With DFT-r2SCAN, we obtain for the yttrium platinum germanide YPtGe (I41md) a magnetic moment per atom of 0.00 Bohr magnetons per atom.

With the RPA on formation and cohesion (on r2SCAN's orbitals), we obtain for CuNiF7 (P-1) an E_f (RPA) of -1.27 eV atom⁻¹ and a cohesive energy E_coh from ACFDT-RPA of 2.67 eV atom⁻¹.

Calculations on BaLa5Ir3 intermetallic (Pnma) with DFT-r2SCAN (remark: the magnetic order is undecided) yield a maximum on-site magnetic moment of 0.17 μ_B, a magnetic polarization J of 0.00 T, an absolute spin polarisation at the Fermi level of 0.00 % and a ferromagnetic stabilization energy relative to the lowest competing magnetic order of -2 meV per magnetic atom.

With DFT-r2SCAN, we obtain for Al2InBS6 (P31) an E_form of -0.90 eV atom⁻¹.

With DFT-r2SCAN, we obtain for ordered FeGa1.5Al2.5 (C2) a mean atomic volume of 16.2 A^3/atom.

Calculations on the iron molybdenum fluoride FeMoF6 (C2/m) with r2SCAN+U (remark: the magnetic order is undecided) yield a maximum on-site magnetic moment of 4.09 μ_B, a magnetic polarization J of 0.06 T and a ferromagnetic stabilization energy relative to the lowest competing magnetic order of -58 meV per magnetic atom.

With DFT-r2SCAN, we obtain for the osmium niobium oxide OsNbO4 (Pnc2) a decomposition energy (negative if stable) of 68 meV per atom.

Calculations on the silver ruthenium chloride Ag3RuCl6 (Pna21) with r2SCAN+rVV10 (remark: the magnetic order is undecided) yield a maximum on-site magnetic moment of 0.70 μ_B, a magnetic polarization J of 0.05 T and a ferromagnetic stabilization energy relative to the lowest competing magnetic order of 1 meV per magnetic atom.

With r2SCAN+rVV10, we obtain for the vanadium gold antimonide VAuSb (P4/nmm) a maximum on-site magnetic moment of 2.02 μ_B, a magnetic polarization J of 0.00 T, an absolute spin polarisation at the Fermi level of 0.00 % and a ferromagnetic stabilization energy relative to the lowest competing magnetic order of -186.7 meV per magnetic atom.

Calculations on ordered Sn0.25Ge0.5Si0.25 (C2/c) with DFT-r2SCAN yield a magnetic moment per atom of 0.00 Bohr magnetons per atom.

Calculations on CuMg4V2O10 (P1) with DFT-HSE06 yield a maximum on-site magnetic moment of 0.72 μ_B and a magnetic polarization J of 0.06 T.

Calculations on VN2O7 (P21/c) with r2SCAN+U+rVV10 yield a mean atomic volume of 12.9 A^3/atom.

Calculations on the titanium tantalum oxide TiTaO3 (Pmn21) with r2SCAN+U yield an E_form of -2.89 eV atom⁻¹.

With DFT-r2SCAN, we obtain for the (110) surface of Pb2ZrTiO6 (I4mm) a surface formation energy of 0.90 J m⁻².

With DFT-HSE06, we obtain for the cadmium iridium oxide Cd3IrO6 (R-3) a calculated electronic band gap of 1.66 eV.

Calculations on GaZnMn6Nb6Si4 (P3) with r2SCAN+DMFT at 600 K with a fixed double counting yield a DMFT magnetic-ion character of the band-edge states (lesser of the two edge values, 0 if there is no gap or a broad band defines it) of 0.00 %.